We ran r2SCAN+rVV10 on the reaction P-O + CH3OH → P-OCH3 + H-O of one molecule with one P-O bond in phosphosilicate glass with one P to eight Si (modelled as Si32P4O74) (at one 1.58 Å bond picked as typical, with the attacked P bonded to 4 O, and the leaving O to 2 P at an angle of 132° to the bond, with the molecule beside it, before it reacts) (remark: the glass is a bond-switching model) and found that its P–O distance for the scissile bond (attacked to departing atom) is 1.58 Å, its internuclear distance r between the attacked phosphorus and the oxygen of the attacking molecule is 3.62 Å, its internuclear distance r from the transferred H to the O of the attacking molecule is 0.98 Å and its d(O_leaving–H_transferred) is 3.43 Å.